Calculated properties

- delta-MoN (space group P63mc), neutral Mo vacancy (site 2 of 2), 32-atom cell: DFT-PBEsol DOS within ~0.4 eV of EF 0.443 states/eV per atom